With B3LYP-D4/C-PCM with no outer waters, we obtain for [Al(SO₄)(OH)(H₂O)₄] in water (octahedral, singlet, ligand bound by 1 sulfuryl O; ligand, in any protonation state: sulfate) a bond length from Al to the ligand's sulfuryl O of 1.874 Å, an Al–OH bond length of 1.774 angstrom, a shortest Al–Ow bond distance of 1.960 angstrom and a maximum Al–O distance to coordinated water of 1.981 angstrom.